Computed values

amorphous MoO3 slab with a surface OH density of 4.1 per nm², modeling the native oxide on molybdenum, reaction Ru(EtCp)2 → C14H17Ru* + H* (by C-H scission; Ru(EtCp)2 = bis(ethylcyclopentadienyl)ruthenium) at a full inhibitor layer of butanethiol (bound by BuSH + OH* → C4H9S* + H2O; 4.1 per nm²), 1.46 nm² supercell; rev-vdW-DF2//r²SCAN+rVV10 (remark: not checked against measurements; a surface atom is drawn up, over an unknown barrier; one patch of a glass that a learned potential made); reaction energy (from the separated reactants to the adsorbed products): 0.94 eV
amorphous SiO2 with 4.1 OH per 100 Å² of surface, reaction O-[C3H9Si]* + Si(OH)(OtBu)3 → O-Si(OtBu)3* + [C3H9Si]OH (Si(OH)(OtBu)3 = tris(tert-butoxy)(hydroxy)silane) at a full inhibitor layer of (dimethylamino)trimethylsilane (bound by SiMe3(NMe2) + H* → SiC3H9* + C2H7N; 2.8 per nm²), less one molecule per cell,, 1.45 nm² supercell; rev-vdW-DF2//r²SCAN+rVV10 (remark: not checked against measurements; one patch of a glass that a learned potential made; the slab has a lower form); reaction energy (from the separated reactants to the adsorbed products): 0.43 eV; reaction energy (from the separated reactants to the separated products): 0.59 eV